DFT results

Crystal, System, Theory, Remark, s-projected atomic spin population (PAW sphere) [electrons], l = 1 projected spin population in the atom's PAW augmentation sphere [electrons], net spin of d character in the atom's projector augmented-wave sphere [electrons]
a-In-Ga-O (cation ratio In:Ga = 1:5), "Ga atom (neighbours O at 1.84, 1.87, 1.87, 1.87 and 2.25 Å; nearest metal Ga at 2.90 Å; 5.66 Å from the defect) at an O vacancy holding one H (charge 0; as H on metal; the missing O was bonded to 4 Ga; nearest metals Ga at 1.9 Å, Ga at 2.1 Å, Ga at 2.5 Å, Ga at 2.5 Å and Ga at 2.6 Å)", DFT (r2SCAN), a learned potential made the glass; it may ionize in a larger cell; this form is never the stable one in HSE06, 0.006, 0.004, 0.001